Calculations on the loss of NCO from SiF(NCO) to give SiF in the gas phase with ωB97M-V//ωB97X-D3(BJ) (remark: not checked against measurements) yield a bond cleavage energy at 0 K of 4.97 eV.
With ωB97M-V//ωB97X-D3(BJ), we obtain for the reaction SOF2(g) → SF2(g) + O(g) (remark: not checked against measurements) a bond cleavage energy at 0 K of 5.49 eV.
With CCSD(T)//ωB97X-D3(BJ), we obtain for the gas-phase dissociation BMe2(NEtMe) → BMe(NEtMe) + CH3 (remark: not checked against measurements) a bond cleavage energy at 0 K of 4.33 eV.
Calculations on the reaction CHFClI(g) → CHFCl(g) + I(g) with r2SCAN-D4//ωB97X-D3(BJ) (remark: not checked against measurements) yield a bond cleavage energy at 0 K of 1.93 eV.
Calculations on the gas-phase dissociation NbCl4 → NbCl3 + Cl with PBE0-D3(BJ)//ωB97X-D3(BJ) (remark: not checked against measurements) yield a bond cleavage energy at 0 K of 4.12 eV.
Calculations on the gas-phase dissociation GeF4(thf) → GeF3(thf) + F (thf: tetrahydrofuran) with ωB97M-V//ωB97X-D3(BJ) (remark: not checked against measurements) yield a bond cleavage energy at 0 K of 5.24 eV.
Calculations on the gas-phase dissociation HfF4(NMe3) → HfF4 + NMe3 with PBE0-D3(BJ)//ωB97X-D3(BJ) (remark: not checked against measurements) yield a bond cleavage energy at 0 K of 1.14 eV.
With PBE0-D3(BJ)//ωB97X-D3(BJ), we obtain for the gas-phase dissociation SnCl2(NEt2) → SnCl2 + NEt2 (remark: not checked against measurements) a bond cleavage energy at 0 K of 1.06 eV.
Calculations on the reaction CrI(g) → Cr(g) + I(g) with r2SCAN-D4//ωB97X-D3(BJ) (remark: not checked against measurements; includes a large, rough spin-orbit shift) yield a bond cleavage energy at 0 K of 2.60 eV.
Calculations on the gas-phase dissociation AlMe3(OH2) → AlMe3 + H2O with r2SCAN-D4//ωB97X-D3(BJ) (remark: not checked against measurements) yield a bond cleavage energy at 0 K of 0.69 eV.
Calculations on the gas-phase dissociation W(SiMe3)F5 → WF5 + SiMe3 with ωB97M-V//ωB97X-D3(BJ) (remark: not checked against measurements) yield a bond cleavage energy at 0 K of 1.96 eV.
Calculations on the gas-phase dissociation AuMe(CO) → AuMe + CO with ωB97M-V//ωB97X-D3(BJ) (remark: not checked against measurements) yield a bond cleavage energy at 0 K of 1.43 eV.